{"compound": "Cu2O", "space_group": "Pn-3m", "system": "(311) surface, 7.6 Å film", "method": "HISS", "remark": "doubtful: it includes the strain energy of another functional's geometry", "surface energy per unit area [J m-2]": 1.58}
{"compound": "La3RhSe2(001) surface", "space_group": "No. 139", "system": "d_slab = 8.9 Å", "method": "DFT-HSE06", "remark": "doubtful: it includes the strain energy of another functional's geometry", "surface energy per unit area [J m-2]": 0.35}
{"compound": "Co2AgAl(11-20) surface", "space_group": "No. 156", "system": "d_slab = 5.4 Å", "method": "EAM (force field)", "surface energy per unit area [J m-2]": 1.43}
{"compound": "Ag5Se2S", "space_group": "Imm2", "system": "(100) surface, 10.9 Å film", "method": "DFT (LDA)", "remark": "doubtful: it includes the strain energy of another functional's geometry", "surface energy per unit area [J m-2]": 0.38}
{"compound": "YZrCu2Ga2(11-20) surface", "space_group": "No. 187", "system": "d_slab = 8.5 Å", "method": "vdW-DF2", "remark": "doubtful: it includes the strain energy of another functional's geometry", "surface energy per unit area [J m-2]": 1.25}
{"compound": "MnPt5Ni6(010) surface", "space_group": "No. 65", "system": "d_slab = 5.6 Å", "method": "DFT-PBEsol", "surface energy per unit area [J m-2]": 2.34}
{"compound": "FePtCu", "space_group": "Imm2", "system": "(110) surface, 8.6 Å film", "method": "LDA (VWN)", "remark": "doubtful: it includes the strain energy of another functional's geometry", "surface energy per unit area [J m-2]": 2.12}
{"compound": "Sr4ZnIn3(110) surface", "space_group": "No. 123", "system": "d_slab = 13.9 Å", "method": "SOGGA", "remark": "doubtful: it includes the strain energy of another functional's geometry", "surface energy per unit area [J m-2]": 0.61}